{"compound": "MgO", "system": "F incorporated on the O sublattice complexed with Al incorporated on the Mg sublattice, q = 0", "method": "r²SCAN", "remark": "such values missed their lab check, which had only other elements", "initial-state chemical shift of the Mg 2p binding energy with respect to the defect-free host, averaged over 2 atoms located 2.2 Å from the center of the defect [eV]": 0.27, "initial-state chemical shift of the Mg 2p binding energy with respect to the defect-free host, averaged over 2 atoms located 2.3 Å from the center of the defect [eV]": 0.28, "Mg 2p binding energy shift relative to defect-free bulk in the initial-state approximation (single atom 3.2 Å from the defect centre) [eV]": -0.24, "Mg 2p binding energy shift relative to defect-free bulk in the initial-state approximation (single atom 5.5 Å from the defect centre) [eV]": 0.27}